First-principles data

Calculations on a neutral missing tungsten atom (next to 4 S and 2 Se) in NbW$_4$S$_8$Se$_2$ (space group Cm) (30-site supercell, all Δμ = 0 relative to the elemental phases) with PET-OMAD-S (machine-learned potential) (remark: doubtful: it includes the strain energy of another functional's geometry) yield a defect formation energy of 5.7 eV.

Calculations on a neutral Hf vacancy in La2HfZrO7 (space group Imma) (44-atom cell) with r2SCAN meta-GGA yield an average outward displacement of the defect's nearest neighbors of 0.195 angstrom and a maximum atomic displacement in the host lattice of 0.328 angstrom.

Calculations on Mg substituting for W in WAlO4 (space group C2/m) (25% Mg) with LMBJ yield a total spin magnetic moment of the cell of 0.000 Bohr magnetons and a max. atomic spin moment m$_s$ of 0.000 Bohr magnetons.

Calculations on wolframite-type scandium tantalate with MN12-SX yield a computed largest E$_g$ near the Fermi energy of 6.069 eV and a computed HOMO-LUMO gap of 6.069 eV.

Calculations on calcium on the chromium site in A15 Cr$_3$Rh (space group Pm-3n) (1/24 substitution) with GGA-PBEsol (remark: doubtful: the cells may differ in a second way, such as a distortion that only some of them made, so their differences needn't come from the stated change) yield a substitution energy E$_{sub}$ of 3.1 eV.

With GGA-PBEsol, we obtain for MoVSe$_4$ (space group Pmma) (remark: doubtful: it includes the strain energy of another functional's geometry) an E$_{form}$ of -0.7 eV/atom.

Calculations on NbSn$_2$Te$_2$S$_2$Se$_2$ (space group Cm) with rVV10 yield an E$_{form}$ of -0.4 eV/atom.

With HISS, we obtain for the (110) surface of LiNi2Si (space group Fm-3m) (3.9 Å film) an electron work function of 3.9 eV.

With TM, we obtain for an ultrathin sheet of vanadium oxydibromide (space group Immm) (2-layer stack) an E$_{vac}$ − E$_{VBM}$ of 6.3 eV.

Calculations on the (010) Ag$_2$In$_5$Sn surface (space group Cm) (thickness t = 4.8 Å) with HSEsol (remark: doubtful) yield an electronic DOS in a window of about ±0.2 eV centered on the Fermi energy of 0.339 states/eV per atom.

With r2SCAN meta-GGA, we obtain for the (11-20) surface of KNaCu2Te2 (space group P-3m1) (11.0 Å film) a conduction band minimum below the vacuum level of 2.6 eV.

With HSE06 hybrid DFT, we obtain for antimony on the silicon site (site 6 of 14) in ordered Ge$_{0.125}$Si$_{0.875}$ (space group P1) (1/28 substitution) (remark: doubtful: it includes the strain energy of another functional's geometry) a substitution energy E$_{sub}$ of 1.2 eV.

Calculations on a neutral platinum antisite on the magnesium site (next to 8 Mg and 2 Pt) in SrMg$_{11}$Pt (space group P-1) (supercell of 26 atoms) with DFT-LDA yield an electronic DOS in a window of about ±0.4 eV centered on the Fermi energy of 0.501 states/eV per atom.

Calculations on SnGeZrF$_8$ (space group Cm) with HSE06 hybrid DFT yield a computed bandgap of 5.4 eV.

With GGA-PBEsol, we obtain for F substituting for O (site 4 of 4) in MgO8Cl2 (space group P21/c) (1 in 32) a total spin magnetic moment of the cell of 1 Bohr magnetons and a max. atomic spin moment m$_s$ of 0.235 Bohr magnetons.

With DFT-LDA, we obtain for Pt$_2$ZnAu (space group C2/c) (remark: doubtful: it includes the strain energy of another functional's geometry) an E$_{form}$ of -0.2 eV/atom.

Calculations on gallium on the mercury site in HgGeTe (space group P3m1) (11.1% Ga-doped) with HSEsol yield an electronic DOS in a window of about ±0.4 eV centered on the Fermi energy of 0.228 states/eV per atom.

Calculations on EuAgCuGe$_2$ (space group F222) with HSE06 hybrid DFT yield a computed bandgap of 0.0 eV.

With HSE06 hybrid DFT, we obtain for a neutral missing palladium atom (site 6 of 7) in Pd$_{14}$ZnAs (space group Amm2) (supercell of 32 atoms) an electronic DOS in a window of about ±0.4 eV centered on the Fermi energy of 0.714 states/eV per atom.

Calculations on a neutral missing selenium atom (next to 4 Cd) in ordered Cd$_{0.8}$Hg$_{0.2}$S$_{0.4}$Se$_{0.6}$ (space group Cm) (supercell of 30 atoms) with HSE06 hybrid DFT yield a computed largest E$_g$ near the Fermi energy of 1.153 eV and a computed HOMO-LUMO gap of 1.153 eV.

With HSE06 hybrid DFT, we obtain for Zr$_5$BN$_4$ (space group I4/m) an electronic DOS in a window of about ±0.4 eV centered on the Fermi energy of 0.230 states/eV per atom.

With GGA-PBEsol, we obtain for MgAl$_2$S$_2$Se$_2$ (space group P1) (remark: doubtful) a hole eff. mass (directional harmonic avg.) of 1.386 m₀.

With GGA-PBEsol, we obtain for SrZnOTe (space group Cmc2$_1$) (remark: without LO-TO splitting) a highest phonon wavenumber at q = 0 (without LO–TO splitting) of 488 1/cm.

Calculations on the (001) A15 iron surface (thickness t = 9.4 Å) with GGA-PBEsol yield a magnetic moment per atom of 2.3 μB/atom.

With PET-OMAD-S (machine-learned potential), we obtain for ZrNbCN (space group P3m1) a bulk modulus K of 246 GPa.

Calculations on zinc on the aluminum site (next to 6 Al, 2 Nb, 2 Ti and 2 W) in TiNbWAl$_5$ (space group P4/mmm) (1/20 substitution) with PET-OMat-S (machine-learned potential) yield a substitution energy E$_{sub}$ of 0.2 eV.

Calculations on IrAg$_2$Zn$_8$ (space group Immm) with mBEEF yield an electronic DOS in a window of about ±0.4 eV centered on the Fermi energy of 0.253 states/eV per atom.

Calculations on a neutral missing scandium atom (site 2 of 2) in MgSc$_2$TaN$_4$ (space group P2/m) (supercell of 32 atoms) with GGA-PBEsol yield an electronic DOS in a window of about ±0.4 eV centered on the Fermi energy of 0.059 states/eV per atom.

Calculations on TlAlPo$_2$ (space group I4/mcm) with vdW-DF-cx yield a bulk modulus K of 28 GPa.

Calculations on sulfur on the oxygen site in tetragonal spinel CuRh$_2$O$_4$ (1/16 substitution) with GGA-PBEsol (remark: doubtful) yield a substitution energy E$_{sub}$ of 0.9 eV.

With GGA-PBEsol, we obtain for BaAg2GaGe (space group P4/nmm) a cell volume per atom of 22 Å³ per atom.

Calculations on CaLaNiCu (space group Amm2) with optPBE-vdW (remark: doubtful: it includes the strain energy of another functional's geometry) yield an E$_{form}$ of -0.3 eV/atom.